{"formula": "orthorhombic CsRbInBr5", "sg": "Pmmm", "xc": "SCAN", "remark": "doubtful: it includes the strain energy of another functional's geometry", "energy of mixing from Cs2InBr5 and Rb2InBr5 in the P4/mmm structure [meV/atom]": 0.145}